crystal & space group & method & result \\
\hline
ordered ZnS0.6Se0.4 & #119 & PET-OMat-S (machine-learned potential) & bulk modulus 63 GPa \\
Co5Ti3B2 & #127 & DFT-PBE & maximum site-projected spin moment 0.000 Bohr magnetons \\